Calculated properties

We ran transition-state theory on optB88-vdW//r2SCAN+rVV10 (no better than guessing on published processes) on the initial uptake of MoCl5 after the inhibitor benzenethiol (100 Pa; a full layer wherever it stays) on pristine Mo(110) compared to a-SiO2 with a surface OH density of 4.1 per nm² (p_precursor = 10 Pa) (remark: r2SCAN+rVV10 missed its lab check on sticking probabilities; first steps on ideal surfaces, not a film's selectivity; one patch of a glass that a learned potential made; the slab has a lower form; this approach missed its lab check on selectivity; uptake on Mo(110) may be too high; uptake on SiO2 may be too low) and found that its log10 of the uptake rate on Mo(110) over that on SiO2 (250 °C) is 0.0, its log10 of the uptake rate on Mo(110) over that on SiO2 (400 °C) is 0.4 and its log10 of the uptake rate on Mo(110) over that on SiO2 (550 °C) is 1.0.